| Formula | Symmetry | Theory | Formation energy E_f calculated with spin–orbit coupling (SOC) [eV per atom] | DOS(E_F) (with SOC) [per eV per atom] |
|---|---|---|---|---|
| CmPdCuSi2 | I-4m2, tetragonal | r2SCAN | -0.730 | 0.33 |
| CmRe2O8 | Fm-3m, cubic | r2SCAN | -2.120 | 0.43 |
| Cm2CBr2 | P-3m1, trigonal | r2SCAN+rVV10 | -1.314 | 0.07 |
| CmPt2Sn | P63/mmc, hexagonal | r2SCAN | -0.933 | 0.49 |